Calculated properties

| Compound | Symmetry | Method | Result |
|---|---|---|---|
| calcium bismuth tantalum oxide (CaBiTaO6) | P-31c | r2SCAN | hole mass (in the ab plane) 7.4 m_e; hole mass (along c) 3.1 m_e |
| Ga4Hg11P4Cl16 | C2/m | r²SCAN+rVV10 | hole mass (along b) 2.7 m_e; hole mass (along a) 8.4 m_e |